Calculated properties

1. hydroxylated α-phase Al₂O₃(0001) with 15.3 bridging OH per nm², after replacing 0.7 OH per nm² with Cl, 1.37 nm² surface cell: r2SCAN+rVV10 mean net atomic charge (Bader) of added Cl with 1 Al neighbors -0.83 e, average Cl–Al bond length of added Cl bonded to 1 Al 2.433 angstrom
2. anatase TiO₂ supercell of 8 formula units with 2 Sb substituting for Ti and 2 N for O, minimum-energy arrangement among those tried, cell and ions relaxed to zero stress, Pmm2, a ≤ b along the undistorted anatase axes: r2SCAN+rVV10 (remark: not checked against measurements; functionals disagree on whether it's polar; includes local shifts around the defects) mean Ti polar displacement along the a axis 0.000 angstrom, mean Ti polar displacement ⟨ub⟩ 0.000 angstrom, average c-axis polar displacement of titanium atoms 0.041 angstrom
3. wurtzite GaN (P63mc), Ga on N's site, charge +3, spin 1/2, about Cs symmetry, nucleus: N with 4 Ga at 1.89 to 1.97 Å, 4.21 Å from the atom with the most spin: hybrid DFT (HSE06) (remark: this charge is never the stable one) ¹⁴N principal hyperfine coupling constant (smallest in magnitude) 2.70 MHz, ¹⁴N A-tensor eigenvalue of intermediate magnitude 2.74 MHz, ¹⁴N HFC tensor principal value of greatest magnitude 4.89 MHz, part of the ¹⁴N hyperfine constant a_iso due to core-electron spin polarization -0.62 MHz
4. CH₃CCHC(CH₃)O(a) → CH₃CCHCCH₃(a) + O(a) on NiAl(110)-Al/Ni: r2SCAN+rVV10//rev-vdW-DF2 (remark: the same calculation in rev-vdW-DF2 missed its lab check) barrier height from the adsorbed reactant to the transition state 0.35 eV
5. Mo(110)/m-HfO₂(010)/Mo(110) stack with 5.6 extra O atoms per nm², Mo atom (bonded to 10 Mo at 2.58 to 3.21 Å and 2 Hf at 3.18 to 3.65 Å; 2.0 Å from the defect's centre; in the electrode's outer plane) at an O vacancy (1.9 Å into the monoclinic HfO2(010) from the electrode's outer plane) in a stack: r2SCAN ΔSCF (remark: atoms' shifts narrowly missed their lab check; one small model of the interface) ΔEB(Mo 3d) relative to the same atom in the defect-free system -0.31 eV
6. gas-phase dissociative ionization e⁻ + B(allyl)Me2 → B(allyl)Me⁺ + CH3 + 2 e⁻: PBE0-D3(BJ)//ωB97X-D3(BJ) (remark: not checked against measurements) minimum energy thermochemically required for the reaction at 0 K 10.17 eV
7. SiHN(CH₃)₂* → SiN(CH₃)₂* + H* on Ru/Si-terminated RuSi(110) with the CsCl structure: RPBE//rev-vdW-DF2 (remark: not checked against measurements) energy of reaction with all species adsorbed separately -0.24 eV
8. N₂O on the 0.25 ML hcp-O (2×2) precovered Ru(0001) surface, molecularly adsorbed at 0.99 per nm²: r2SCAN+rVV10 (remark: at best metastable, as a reacted form is lower in r2SCAN+rVV10) total Bader charge summed over the adsorbate atoms, net of nuclear charge -0.11 e, adsorbate-induced work function change -0.22 eV